In2AlSb3 (space group I-4m2), interstitial Fe / the study of a defect (r²SCAN+rVV10, against HSE06's band edges) / mid-gap defect formation energy in the most favourable chemical-potential limit: 2.33 eV / interstitial E_f at EF = Eg/2 (elemental chemical potential): 2.24 eV
YAlC (space group Cmcm) / rev-vdW-DF2 / interlayer sliding barrier: 74.51 meV/Å² / barrier height for layer gliding (at the higher-barrier gap where there are two): 74.51 meV/Å²
triclinic ordered Hf0.75Zr0.25O2 (space group No. 2), Ag interstitial defect (Ag_i) / the study of a defect (r²SCAN, against HSE06's band edges) / mid-gap defect formation energy in the most favourable chemical-potential limit: 4.31 eV / interstitial E_f at EF = Eg/2 (elemental chemical potential): 4.31 eV
monoclinic RbRe3As2 (space group No. 12) / DFT-PBEsol / enthalpy of formation: -0.16 eV/atom